First-principles data

When the F_N–Fe_Ga center in gallium nitride (charge +2, spin 5/2, about Cs symmetry, nucleus: N with 1 Fe at 1.92 Å and 3 Ga at 1.95 to 1.97 Å, 1.92 Å from the atom with the most spin) is calculated with PBEsol on HSE06 geometries, the a_iso(¹⁴N) is 3.89 MHz, the ¹⁴N anisotropic hyperfine constant b (A∥ = a + 2b) is 0.83 MHz, the ¹⁴N nuclear quadrupole coupling constant is -0.72 MHz and the Voronoi spin population of the atom is 0.234 electrons. We ran r²SCAN+rVV10 on the band of the antisymmetric Hf-O stretch of O bonded to three Hf and Si (mixed with the skeletal bend at Si bonded to three Cl and two O; one mode per cell) at the reacting site after the step O-H* + SiCl4 → O-SiCl3* + HCl on hydroxylated monoclinic HfO2(-111) with terminal and bridging OH densities of 2.3 and 2.3 nm⁻² respectively (lateral cell size 1.3 nm²) (remark: the product may have lower forms; less sure, as it couples to atoms that were held) and found that its relative contribution of the named vibration to the band is 42 %.